{"compound": "clean m-HfO2(-111)", "system": "O atom (bonded to H and O, and to Hf of the surface; donating an H bond to O) of intact adsorbed H2O2, surface coverage 0.76 nm⁻²", "method": "HSE06 ΔSCF on r2SCAN+rVV10 geometries", "remark": "its lab check passed, but had no case like this; at best metastable, as a reacted form is lower; less sure, as electrons probably drifted into a level that the hole pulls down", "O 1s binding energy (referenced to the vacuum level of the adsorbate-free surface, calibrated to one measured line) [eV]": 538.34, "EB(O 1s) − EB(substrate O 1s) [eV]": 2.86}
{"compound": "α-cristobalite SiO2 (101) with silanol number αOH = 4.9 nm⁻² (single silanols)", "system": "O atom (in C6H13O3V; bonded to C and V; accepting an H bond from O) of the adsorbed product of the step O-VO(OiPr)2* + H → O-VO(OiPr)(OCMe2)* + H2 (earlier: VO(OiPr)3 binds at O-H and loses OiPr as iPrOH), surface coverage 0.61 nm⁻²", "method": "r2SCAN ΔSCF on r2SCAN+rVV10 geometries", "remark": "its lab check passed, but had no case like this; the product may have lower forms", "O 1s binding energy (referenced to the vacuum level of the adsorbate-free surface, calibrated to one measured line) [eV]": 536.26, "EB(O 1s) − EB(substrate O 1s) [eV]": -1.72, "O 1s CLS in the initial-state approximation, relative to the substrate peak [eV]": -0.82, "screening component of the substrate-referenced oxygen 1s binding-energy shift [eV]": -0.90}